Computed values

[r2SCAN + spin-orbit coupling] CoPt12In3 (P4/mmm): MCA energy = 0.59 meV per magnetic atom
[r2SCAN+rVV10] Na2CuAuTe2 (P-6m2), 197Au Mössbauer spectrum: quadrupolar splitting for Au = 4.20 mm/s, principal component of the electric field gradient at the gold site = 39.6 ×10²¹ V/m², η of the EFG at Au = 0.00